DFT results

Compound; Space group; System; Theory; Result; experiment
cubic aluminum phosphide; -; -; HSE06@PBE; calculated band gap 2.31 eV; band gap = 2.45 eV (300 K)
Fe2NiRu; #123; -; PBE; magnetic moment per atom 1.68 μB per atom; -
W5S4Se2Te4; Cm; -; PET-OMat-S+D3(BJ) (machine-learned potential); enthalpy of formation -0.50 eV atom⁻¹; -
ScIn2AlGa2N6; Cm; -; PBE; "mass per unit volume 5.429 g cm⁻³; mean NN distance 2.004 Å; unit-cell parameter a 12.31 Å; b-axis length 3.360 Å; c lattice constant 8.021 Å; β (conventional cell) 104.5 °"; -
Al6Co; #71; (010)-oriented surface, 3.8 Å film; r2SCAN; electron work function 4.26 eV; -
Ge3N8Sn3; #174; -; PBEsol; electron effective mass m* 0.16 mₑ; -
Al2CoCu; #31; -; SevenNet-l3i5 (machine-learned potential); enthalpy of formation -0.38 eV atom⁻¹; -
Al2AsP; #156; (11-20)-oriented surface, 7.8 Å film; r2SCAN; EA 3.85 eV; -